DFT results

According to rev-vdW-DF2, hexafluoroacetylacetone (enol) adsorbed on bare Rh(111) (molecular adsorption, coverage 1.01 nm⁻²) (remark: the same calculation in r2SCAN+rVV10 missed its lab check) has an E_ads (negative for stable adsorption) of -1.89 eV.
At the RPBE//rev-vdW-DF2 level, H2 adsorbed on (110)-oriented, Al/Ni-terminated NiAl after predeposition of 12.8 Al atoms per nm² (surface cell area 0.94 nm²) (remark: the same calculation in rev-vdW-DF2 missed its lab check on clean surfaces) shows an adsorption energy (negative values indicate binding) of 0.01 eV and a change in adsorption energy relative to the clean surface (positive = weaker binding) of 0.00 eV.
According to rev-vdW-DF2, RuCp2 adsorbed on bare TiN(100) (molecular adsorption, coverage 0.86 nm⁻²) (remark: the same calculation in r2SCAN+rVV10 missed its lab check) has an E_ads (negative for stable adsorption) of -0.58 eV.
At the RPBE-D3//r2SCAN+rVV10 level, AlEt3 adsorbed on Si(111), with one H on each top Si atom (molecular adsorption, coverage 0.87 nm⁻²) (remark: not checked against measurements; counts from the monomer, though the vapour can be largely dimers) shows an E_ads (negative for stable adsorption) of -0.57 eV.
According to r2SCAN+rVV10, H2O on bare low-quartz SiO2(0001) with siloxane bridges (molecular adsorption, coverage 0.70 nm⁻²) (remark: not checked against measurements) has an E_ads (negative for stable adsorption) of -0.20 eV.
At the rev-vdW-DF2 level, EtSH adsorbed on Ru(0001), with a quarter layer of O in hcp hollows (2×2) (molecular adsorption, coverage 0.99 nm⁻²) (remark: not checked against measurements) shows an E_ads (negative for stable adsorption) of -1.54 eV.
According to r2SCAN+rVV10, Ru(EtCp)2 adsorbed on bare Ge(100), with buckled dimers (p(2×2)) (coverage 0.78 per nm², intact) (remark: this method missed its lab check) has an E_ads (negative for stable adsorption) of -1.15 eV.
At the ωB97M-V//r2SCAN+rVV10 level, adsorption structure of SiHCl3 on bare, non-hydroxylated α-Al2O3(0001) (molecular adsorption, coverage 0.73 nm⁻²) (remark: not checked against measurements; at best metastable, as a reacted form is lower in r2SCAN+rVV10; a bond of the surface opens) shows an E_ads (negative for stable adsorption) of -1.33 eV.
According to rev-vdW-DF2//r2SCAN+rVV10, NH2 adsorbed on hydroxylated monoclinic HfO2(-111) with 2.3 × 10¹⁴ terminal and 2.3 × 10¹⁴ bridging OH per cm² (molecular adsorption, coverage 0.76 nm⁻²) (remark: not checked against measurements) has an E_ads (negative for stable adsorption) of -1.24 eV.
According to RPBE//rev-vdW-DF2, SiH3CH3 adsorbed on Si-terminated TiSi(210) (axes b < c < a) (remark: the same calculation in rev-vdW-DF2 missed its lab check) has an adsorption energy (negative values indicate binding) of -0.38 eV and a formation energy referenced to gas-phase CH4, SiH4 and H2 of -0.05 eV.
At the ωB97M-V//r2SCAN+rVV10 level, TiCl4 adsorbed on fluorinated anatase TiO2(101), with 5.2 terminal F and 5.2 bridging F per nm² (molecular adsorption, coverage 0.86 nm⁻²) (remark: not checked against measurements) shows an E_ads (negative for stable adsorption) of -0.40 eV.
According to rev-vdW-DF2//r2SCAN+rVV10, HNEt2 adsorbed on hydroxylated monoclinic ZrO2(-111), with 4.5 bridging OH per nm² (molecular adsorption, coverage 0.75 nm⁻²) (remark: not checked against measurements) has an E_ads (negative for stable adsorption) of -1.17 eV.
According to RPA+rSE@PBEsol//r2SCAN+rVV10, pyridine adsorbed on amorphous Si3N4 with 4.3 NH2 and 4.3 NH per nm² (molecular adsorption, coverage 0.86 nm⁻²) (remark: not checked against measurements; one small patch, and a learned potential made the glass; the surface is metastable, as it has a lower form) has an E_ads (negative for stable adsorption) of -0.73 eV.
According to r2SCAN+rVV10, tricarbonyl(2,3-dimethylbutadiene)ruthenium adsorbed on Co(0001), with a full layer of H in fcc hollows (molecular adsorption, coverage 1.19 nm⁻²) (remark: not checked against measurements) has an E_ads (negative for stable adsorption) of -0.67 eV.
At the RPBE-D3//r2SCAN+rVV10 level, Zr(NEtMe)4 adsorbed on bare bixbyite In2O3(111) (molecular adsorption, coverage 0.56 nm⁻²) (remark: not checked against measurements) shows an E_ads (negative for stable adsorption) of -2.38 eV.
At the RPBE//rev-vdW-DF2 level, Mo(CH2CHCH2)Cp(CO)2 adsorbed on Mo(110) precovered with 2.9 CH2CHCH2 per nm² (surface cell area 1.75 nm²) (remark: the same calculation in rev-vdW-DF2 missed its lab check on clean surfaces; the layer rearranges into a higher form than its reference, and a lower one may exist; an adsorbed state may be short-lived; the search may have missed a lower arrangement of the layer) shows an adsorption energy (negative values indicate binding) of 0.99 eV.
According to r2SCAN+rVV10, H2O2 adsorbed on the bare a-InGaZnO4 surface (a = amorphous) (molecular adsorption, coverage 0.86 nm⁻²) (remark: not checked against measurements; one small patch, and a learned potential made the glass; at best metastable, as a reacted form is lower in r2SCAN+rVV10) has an E_ads (negative for stable adsorption) of -1.45 eV.
According to ωB97M-V//r2SCAN+rVV10, MgCp2 adsorbed on a free monolayer of MoS2 (molecular adsorption, coverage 0.72 nm⁻²) (remark: not checked against measurements) has an E_ads (negative for stable adsorption) of -0.62 eV.